First-principles data

Ta$_{2}$WMo$_{6}$ intermetallic (C2/m) / MACE-MPA-0 (machine-learned potential) / shear modulus (Hill average): 114.3 GPa / Young's modulus (Hill average): 306.3 GPa / Poisson's ratio (Hill average): 0.340 / longitudinal speed of sound in a polycrystal: 6.086 km/s / transverse speed of sound in a polycrystal: 2.994 km/s / elastic Debye temperature: 395.3 K
CuAl$_{3}$ intermetallic (P6$_{3}$/mmc) / DFT (PBEsol) / density of states within about 0.2 eV of the Fermi level: 0.400 states/eV per atom
silver tetracyanoborate (AgBC$_{4}$N$_{4}$) (P$\bar{4}$3m), -0.8% uniaxial strain along [001] / DFT-LDA / calculated band gap: 4.3 eV
Ba$_{2}$TlPCl$_{2}$ (P$\bar{6}$m2), +4.5% biaxial strain in the (0001) plane / DFT-LDA / calculated band gap: 0.3 eV
yttrium trifluoride (YF$_{3}$) (Pmmn) / DD-r2SCANH / calculated band gap: 11.5 eV
ordered BeS$_{0.5}$Se$_{0.5}$ (I$\bar{4}$2d), -3% biaxial strain in the (100) plane / GLLB-SC / hole mass (harmonic mean over directions): 0.445 m_e
barium strontium magnesium telluride BaSr$_{2}$MgTe$_{4}$ (Imma) / hybrid DFT (HSE06) / calculated band gap: 2.1 eV
Ta2WFe (P4/mmm), spins alternating (110) planes / hybrid DFT (HSE06) / density of states within about 0.4 eV of the Fermi level: 0.667 states/eV per atom / spin polarisation near the Fermi level: 0.15 % / largest spin moment on one atom: 2.216 μB
potassium nickel telluride KNi$_{2}$Te$_{2}$ (I4/mmm) / hybrid DFT (HSE06) (remark: doubtful: it relaxed to a cell whose proportions differ from the given one's by over 8%) / energy of formation: -0.4 eV per atom
BeNa$_{2}$SiTeSe$_{3}$ (P1) / DFT (PBEsol) / density: 3.788 g/cm³ / mean distance to the nearest neighbour: 2.423 Å / lattice constant a: 6.289 Å / lattice constant b: 6.425 Å / lattice constant c: 6.506 Å / mean distance from the Na site to its 4 nearest neighbours: 2.973 Å
Na2Ta2Se3S (P3m1), -2% biaxial strain in the (0001) plane / DFT (r2SCAN) / energy relative to the unstrained cell: 9.471 meV/atom / mean in-plane stress, positive in tension: -3.894 GPa
ScAgZn4 (P63mc) / DFT (PBEsol) / bulk modulus: 99 GPa
LaSnO$_{2}$Br (Cm) / N12 (remark: doubtful) / mean electron mass: 4.14 electron masses
Cu$_{5}$Pt$_{7}$ intermetallic (P3m1) / EAM (force field) / bulk modulus: 185 GPa
Au1 Pd2 Te6 (P-31c) / hybrid DFT (HSE06) (remark: doubtful: it includes the strain energy of another functional's geometry) / energy of formation: -0.3 eV per atom
HfSi4C4Sn (Cm), +3% biaxial strain in the (001) plane / DFT (r2SCAN) / longest distance from Si to its first shell of neighbours: 1.963 Å / strain normal to the (001) plane: -2.424 %